Calculated properties

| Formula | System | Functional | Remark | Result |
|---|---|---|---|---|
| bare NiSi(010), in the setting Pnma, whose b is the shortest axis | reaction [C5H14NSi]* + HfCl4 → Cl* + [C5H14NSi]HfCl3* at a full inhibitor layer of (dimethylamino)trimethylsilane (bound by SiMe3(NMe2) → SiC5H14N* + ½ H2; 0.9 per nm²), 1.13 nm² cell | rev-vdW-DF2//r2SCAN+rVV10 | not checked against measurements; the slab has a lower form | apparent activation energy relative to the separated reactants 0.89 eV; activation barrier from the adsorbed state 2.29 eV; ΔE$_{rxn}$ (separated reactants → adsorbed products) 0.35 eV |
| gas-phase dissociative ionization e⁻ + c-C4H2F4 → C4H2F3⁺ (SMILES F[C]1C=CC1(F)F) + F + 2 e⁻ | parent molecule: 3,3,4,4-tetrafluorocyclobutene | ωB97M-V//ωB97X-D3(BJ) | - | 0 K thermochemical threshold energy 12.74 eV |
| ZnO (P63mc) with Se on 6.25% of the O sites (2.6×10²¹ cm⁻³) | periodic array of neutral dopants, at the undoped r2SCAN lattice, no spin-orbit coupling | LAK on r2SCAN geometries | not checked against measurements; the valence band edge is ill-defined | calculated mean energy of the Se p level in the gap (above the valence band edge) 0.24 eV; calculated bottom of the Se p level in the gap (above the valence band edge) -0.11 eV; calculated top of the Se p level in the gap (above the valence band edge) 0.64 eV; occupancy of the Se p level in the band gap 100 %; share on Se of the Se p level in the gap 29 % |
| low-density non-crystalline InGaZnO$_{4}$ (mass density 5.24 g/cm³) | Zn atom (bonded to 3 O; 3.35 Å from the defect) at interstitial H (charge +1; as a hydroxyl; nearest metals In at 2.6 Å, Zn at 2.7 Å, Zn at 2.7 Å, Zn at 2.7 Å and Ga at 3.3 Å) | HSE06 on r2SCAN geometries | such values missed their lab check; a learned potential made the glass | C_Q(⁶⁷Zn) 53.2 MHz |
| bare Si(100) slab with p(2×2) dimer buckling | surface Si atom (bonded to 3 Si, and to Zr of the adsorbate; 0.2 Å below the adsorbate-free surface's top heavy atom) beside intact adsorbed ZrCp(NMe2)3, at a coverage of 0.85/nm² | r2SCAN+rVV10 | partly dissociated, with a bond stretched by over 18% | d$_{min}$(Si–Si) 2.34 angstrom; longest Si–Si bond length 2.38 angstrom; bond length between surface Si and adsorbate Zr 3.10 angstrom |
| beta-molybdenum disilicide | B$_{\mathrm{Si}}$ center, under the most favourable growth conditions for the dopant, Δμ_B = -0.05 eV and Δμ_Si = -0.03 eV relative to the elemental phases | r2SCAN with HSE06 band edges + a hydrogenic model with r2SCAN's band mass | an unsure finite-size correction; not checked against measurements | formation energy at the VBM for charge state 0 1.29 eV |
| 4-atom Ta cluster on α-SiO$_{2}$(101) (cristobalite) with a surface F density of 4.9 nm⁻² | lowest-energy 3D or upright configuration | r2SCAN+rVV10 | - | minimum Ta-Ta interatomic distance in the cluster 2.52 angstrom; minimum distance to surface F atoms 2.20 angstrom; Q$_{Bader}$ of the cluster 1.25 e; net spin magnetisation of the cluster by Hirshfeld partitioning 0.1 μB; cluster adhesion energy referenced to the unrelaxed gas-phase cluster in its supported shape (positive means bound) 2.11 eV |
| bare NiAl(110) | C atom (bonded to 2 H, N and C) of intact adsorbed HNEtMe, coverage 1.08 per nm² | RPBE ΔSCF on r2SCAN+rVV10 geometries | not checked against measurements; the hole is probably overscreened in this small cell | core-level C 1s binding-energy shift (relative to C bonded to 2 H, N and C in gaseous HNEtMe, after adding the adsorbate-free surface's work function) -0.58 eV |
| an isolated pair of neutral Fe and W atoms | lowest electronic state found, relative to the separate atoms | scalar-relativistic r2SCAN | not checked against measurements; lacks spin-orbit coupling, which matters here | interaction potential at an internuclear distance of 1.6 Å 1.490 eV; interaction potential at an internuclear distance of 1.8 Å -1.124 eV; interaction potential at an internuclear distance of 2 Å -1.814 eV |
| aqueous conversion of [Zn(C2H3O2)(H2O)5]⁺ (octahedral, singlet, ligand bound by 1 carboxyl O) to [Zn(C2H3O2)(H2O)3]⁺ (trigonal bipyramidal, singlet, ligand bound by 2 carboxyl O) | balanced by liquid water; ligand, in any protonation state: acetate | LC-ωPBE-D3(BJ)/SMD//B3LYP-D4 with no outer waters | not checked against measurements | change in standard Gibbs free energy at 25 °C -0.1 kJ/mol |
| wurtzite ZnO with Mg on 33.3% of the cation sites | (0001) film at +1% biaxial strain, one quasi-random Zn32Mg16O48 cell | r2SCAN+rVV10 | - | mass density 4.758 g/cm^3; effective polar phonon frequency perpendicular to c 435 cm⁻¹; effective polar phonon frequency along c 393 cm⁻¹ |
| the reaction N2* → 2 N* on Mo(110) | - | r2SCAN+rVV10//rev-vdW-DF2 | the same calculation in rev-vdW-DF2 missed its lab check | energy barrier for the surface reaction from the adsorbed initial state 0.69 eV; apparent activation energy relative to the gas-phase reactant -1.11 eV |
| Al adatom on Al-terminated D513 Ni2Al3(10-10) | unreconstructed surface, lowest-energy termination | RPBE + transition-state theory with r2SCAN vibrations | the same calculation in r2SCAN missed its lab check on pure metals' adatoms | log10 of the defect diffusivity perpendicular to [010] in cm²/s at 300 °C -7.4 |
| β-Si3N4(0001) with 6.0 F and 6.0 NH per nm², after replacing 0.7 N per nm² by 3 F each | reaction N(surface) + 3/2 F2(g) → 3 F(surface) + 1/2 N2(g), 1.50 nm² cell | RPBE//r2SCAN+rVV10 | not checked against measurements; a rebuilt layer, which a real surface needn't reach | mean differential reaction energy over the range from zero to this coverage -9.40 eV |
| amorphous indium gallium zinc oxide with an atomic ratio of In:Ga:Zn = 1:3:2 | Zn atom (bonded to 4 O; 3.25 Å from the defect) at an O vacancy holding one H (charge +1; as H on metal; the missing O was bonded to 1 In, 1 Ga and 1 Zn; nearest metals Zn at 1.8 Å, In at 2.2 Å, Ga at 2.7 Å, Zn at 3.3 Å and Zn at 3.7 Å) | r2SCAN meta-GGA | not checked against measurements; a learned potential made the glass; without the cell's charged background, about 0.2 eV higher per unit of positive charge; with the core hole its sign may differ | initial-state Zn 1s core-level binding energy shift relative to the Zn average in the defect-free film 0.10 eV; Zn 1s binding energy shift in the initial-state approximation, relative to the same atom without the defect 0.02 eV |
| the reaction Ta(NH3)Cp(CO)2* → Ta(NH3)Cp(CO)* + CO* on N-terminated ε-TaN(10-11) | - | harmonic transition-state theory on RPBE//rev-vdW-DF2 | a bond is so stretched that an adsorbate may be little more than its pieces; a pose with a barely broken bond is lower; the barrier may be far too high, as the path may not begin at the reactant's lowest pose; an earlier saddle may be higher | lg(k$_{fwd}$/s⁻¹) at 200 °C 9.4; lg(k$_{fwd}$/s⁻¹) at 300 °C 10.0; lg(k$_{fwd}$/s⁻¹) at 400 °C 10.4 |